{"compound": "tetragonal Sc5Sb4Te", "space_group": "I4/m, #87", "method": "RPBE", "RPBE adsorption energy of H [eV]": 0.65}